r2SCAN predicts that CoFeMg2La6 (#160) has a permittivity at 633 nm (ε1) of -1.8 and a permittivity at 633 nm (ε2) of 15.